- Ag2CuSn (space group #11), -1.5% biaxial strain in the (010) plane: SCAN density of states within about 0.2 eV of the Fermi level 0.244 states/eV per atom
- YScFe4 (space group #216), -1% biaxial strain in the (001) plane: DFT (PBEsol) calculated band gap 0.00 eV